Computed values

a-InGaZnO$_{4}$ at a low density of 4.75 g/cm³, O atom (neighbours Ga at 1.83 Å (which has 4 O), Zn at 1.90 Å (3 O), In at 2.10 Å (5 O); 2.88 Å from the defect) at an O vacancy (charge +2; the missing O was bonded to 2 Ga and 1 Zn; nearest metals Ga at 2.5 Å, Ga at 2.9 Å, Zn at 3.0 Å, Ga at 3.6 Å and In at 3.8 Å), 1 eV broadening, energies calibrated against the measured ZnO peak; LAK with a full core hole on r2SCAN geometries (remark: not checked against measurements; a learned potential made the glass); O K-edge absorption intensity at the top of peak 1 of 4 (as a cross section): 1.43 Mb; O K-edge absorption cross section at the 2nd of 4 peaks: 0.58 Mb; O K-edge XANES peak cross-section (peak 3 of 4): 0.41 Mb; O K-edge XAS peak cross-section (peak 4 of 4): 0.39 Mb
amorphous mixed oxide of indium, gallium and zinc in the atomic proportions 1:4:1, O atom (neighbours Zn at 1.91 Å (which has 4 O), In at 2.11 Å (5 O), In at 2.19 Å (6 O)), pristine structure from quench run 4, 1 eV line broadening, absolute energy scale set by the measured peak of ZnO; r2SCAN with half a core hole (remark: not checked against measurements; a learned potential made the glass); O K-edge absorption intensity at the top of peak 1 of 4 (as a cross section): 1.26 Mb; O K-edge absorption cross section at the 2nd of 4 peaks: 0.78 Mb; O K-edge XANES peak cross-section (peak 3 of 4): 0.78 Mb; O K-edge XAS peak cross-section (peak 4 of 4): 0.49 Mb
non-crystalline Ga-Zn oxide of metal composition Ga:Zn = 1:5, O atom (neighbours Ga at 1.84 Å (which has 4 O), Zn at 1.91 Å (3 O), Zn at 1.99 Å (4 O); 3.03 Å from the defect) at an O vacancy (charge +2; the missing O was bonded to 1 Ga and 3 Zn; nearest metals Zn at 2.3 Å, Zn at 2.4 Å, Zn at 2.5 Å, Ga at 3.1 Å and Zn at 3.4 Å), 1 eV broadening, energies calibrated against the measured ZnO peak; LAK with a full core hole on r2SCAN geometries (remark: not checked against measurements; a learned potential made the glass; includes a lasting rearrangement of the glass); O K-edge absorption intensity at the top of peak 1 of 2 (as a cross section): 1.07 Mb; O K-edge absorption cross section at the 2nd of 2 peaks: 0.46 Mb
non-crystalline In-Ga oxide of metal composition In:Ga = 2:1, O atom (neighbours In at 2.08 Å (which has 5 O), In at 2.13 Å (6 O), In at 2.27 Å (6 O), In at 2.47 Å (7 O)), pristine structure from quench run 8, 1 eV line broadening, absolute energy scale set by the measured peak of ZnO; LAK with a full core hole on r2SCAN geometries (remark: not checked against measurements; a learned potential made the glass); O K-edge absorption intensity at the top of peak 1 of 4 (as a cross section): 1.06 Mb; O K-edge absorption cross section at the 2nd of 4 peaks: 0.69 Mb; O K-edge XANES peak cross-section (peak 3 of 4): 0.34 Mb; O K-edge XAS peak cross-section (peak 4 of 4): 0.37 Mb